Calculated properties

Q: What does TASK on r²SCAN+rVV10 geometries give for 2H-MoSe2 (P63/mmc) with Te on 2.08% of the Se sites (6.7×10²⁰ cm⁻³) (bulk layered crystal, periodic array of neutral dopants, at the undoped r2SCAN+rVV10 lattice, no spin-orbit coupling) (remark: not checked against measurements)?
A: The energy of the electron valley a fraction 0.25 from K toward H, referenced to the CBM, undoped host is 0.032 eV, the variation with doping of E_c − E_CBM for the valley at 0.25 of the way from K to H is 0.031 eV, the energy separation of the K valence valley below the VBM in the pristine host is 0.330 eV and the change on doping in the depth of the valence valley at K below the valence band edge is -0.010 eV.

Task: estimate the TASK on r²SCAN+rVV10 geometries result for 2H-MoSe2 (P63/mmc) with N on 1% of the Se sites (3.2×10²⁰ cm⁻³) (bulk layered crystal, periodic array of neutral dopants, at the undoped r2SCAN+rVV10 lattice, no spin-orbit coupling) (remark: not checked against measurements; its carriers are neither clearly free nor bound).
Answer: energy of the electron valley a fraction 0.25 from K toward H, referenced to the CBM, undoped host 0.033 eV, variation with doping of E_c − E_CBM for the valley at 0.25 of the way from K to H -0.047 eV and energy separation of the K valence valley below the VBM in the pristine host 0.329 eV

Q: What does TASK on r²SCAN+rVV10 geometries give for 2H-MoSe2:Hf (P63/mmc, [Hf] = 6.7×10²⁰ cm⁻³, 4.17% of Mo sites) (bulk layered crystal, periodic array of neutral dopants, at the undoped r2SCAN+rVV10 lattice, no spin-orbit coupling) (remark: not checked against measurements; its carriers are neither clearly free nor bound)?
A: The energy of the electron valley a fraction 0.25 from K toward H, referenced to the CBM, undoped host is 0.032 eV, the variation with doping of E_c − E_CBM for the valley at 0.25 of the way from K to H is 0.018 eV and the energy separation of the K valence valley below the VBM in the pristine host is 0.330 eV.

Q: What does TASK on r²SCAN+rVV10 geometries give for 2H-WS2:Se (P63/mmc, [Se] = 7.7×10²⁰ cm⁻³, 2.08% of S sites) (bulk layered crystal, periodic array of neutral dopants, at the undoped r2SCAN+rVV10 lattice, no spin-orbit coupling) (remark: not checked against measurements)?
A: The energy of the electron valley a fraction 0.25 from K toward H, referenced to the CBM, undoped host is 0.022 eV and the variation with doping of E_c − E_CBM for the valley at 0.25 of the way from K to H is 0.025 eV.